Simulation summary

| Formula | Symmetry | System | Functional | Remark | Result | experimental value |
|---|---|---|---|---|---|---|
| Sc3AsS2Se4 | Cm | +0.75% uniaxial strain along [010] | MS-PBEl | - | calculated E_gap 1.05 eV | - |
| Zr2NbC2N | #164 | - | GGA-PBEsol | - | incompressibility 271 GPa | - |
| Mg2NaAlTe4 | #121 | - | HSE | - | calculated E_gap 3.04 eV | - |
| CsCl-type LiPd | #221 | (111) plane strained biaxially by +3% | r²SCAN | - | lowest zone-center optical phonon frequency (negative if imaginary) 334.6 1/cm | - |
| TiPt2S3Se3 | #8 | (001) plane strained biaxially by -1.5% | rVV10 | - | E(ε) − E(0) 4.428 meV per atom; average in-plane stress (σxx + σyy)/2 (tensile > 0) -2.262 GPa | - |
| Mg2In2Se5 | #164 | - | PET-MAD-S 1.6+D3(BJ) (machine-learned potential) | - | formation energy -1.05 eV per atom | - |
| LiRh2In | #225 | - | GGA-PBEsol | - | electronic density of states near the Fermi level (within about 0.2 eV) 0.812 states/eV per atom; average vF 4.674 10⁵ m/s | - |
| WCu4 | #12 | - | r²SCAN+rVV10 | - | electronic density of states near the Fermi level (within about 0.4 eV) 0.426 states/eV per atom | - |
| wurtzite ZnO | #186 | (10-10) plane strained biaxially by +2.4% | r²SCAN+D4 | - | E(ε) − E(0) 8.225 meV per atom; average in-plane stress (σxx + σyy)/2 (tensile > 0) 4.833 GPa | - |
| FeCo3Ga4 | #123 | - | r²SCAN | doubtful: the cells may be in different spin or electronic states, so their differences needn't come from the stated change | lowest zone-center optical phonon frequency (negative if imaginary) 87.12 1/cm | - |
| wurtzite BeO | - | (10-10) plane strained biaxially by -1% | r²SCAN | - | c-axis length 4.332 Å; crystallographic density Dx 3.066 g/cm³; mean nearest-neighbour (NN) spacing 1.636 Å; shortest Be nearest-neighbour distance 1.636 Å; longest Be bond length in the first coordination shell 1.643 Å; εzz (z normal to the (10-10) plane) 0.467 % | unstrained BeO (P63mc): density 3.01 g/cm³ (theoretical density); unstrained BeO (wurtzite, P63mc): a = 2.698, c = 4.376 Å |
| LaScSe3 | #62 | - | PET-OMat-S+D3(BJ) (machine-learned potential) | - | lowest zone-center optical phonon frequency (negative if imaginary) 40.65 1/cm | - |
| Mn2FeZn | #123 | - | HISS | doubtful: it relaxed to a cell whose proportions differ from the given one's by over 8% | calculated E_gap 0.00 eV | - |
| La2Ni4AsPN2 | Amm2 | - | SevenNet-l3i5 (machine-learned potential) | - | incompressibility 148 GPa | - |
| Ti3W2Zn | #65 | - | HSE | - | calculated E_gap 0.00 eV | - |
| Sc2SnSe4 | #227 | - | r²SCAN | - | lowest zone-center optical phonon frequency (negative if imaginary) 62.50 1/cm | - |